{"formula": "amorphous In-Zn-O with In:Zn = 1:1", "case": "interstitial H (charge 0; as H on metal; nearest metals Zn at 1.7 Å, Zn at 1.9 Å, Zn at 2.5 Å, Zn at 3.1 Å and Zn at 3.1 Å)", "xc": "HSE06", "remark": "not checked against measurements; a learned potential made the glass; the structure isn't a minimum in HSE06", "energy relative to the mean of the two neighbouring charge states, positive if this form is never stable, counting only the hydride at -1 [eV]": 2.39}
{"formula": "amorphous 2:1:1 indium-gallium-zinc oxide", "case": "O vacancy holding one H (charge 0; as H on metal; the missing O was bonded to 3 In and 1 Zn; nearest metals In at 2.0 Å, In at 2.1 Å, In at 2.4 Å, Zn at 2.5 Å and Zn at 3.5 Å)", "xc": "HSE06", "remark": "not checked against measurements; a learned potential made the glass; it may ionize in a larger cell", "relative energy referenced to the average of the two adjacent charge states (if positive, not stable at any Fermi level) [eV]": 0.64}
{"formula": "amorphous In-Zn oxide (In:Zn = 1:2)", "case": "interstitial H (charge 0; as H on metal; nearest metals Zn at 1.7 Å, Zn at 1.8 Å, In at 2.3 Å, In at 2.7 Å and Zn at 3.5 Å)", "xc": "HSE06", "remark": "not checked against measurements; a learned potential made the glass", "energy relative to the mean of the two neighbouring charge states, positive if this form is never stable, counting only the hydride at -1 [eV]": 2.17}
{"formula": "amorphous 4:2:3 indium-gallium-zinc oxide", "case": "O vacancy with one H 3.5 Å away (charge 0; as H on metal; the missing O was bonded to 1 In, 1 Ga and 2 Zn; the metals nearest to the vacant site are In at 1.7 Å, In at 2.2 Å, In at 2.3 Å, Zn at 2.9 Å and Ga at 3.4 Å)", "xc": "HSE06", "remark": "not checked against measurements; a learned potential made the glass", "relative energy referenced to the average of the two adjacent charge states (if positive, not stable at any Fermi level) [eV]": 1.20}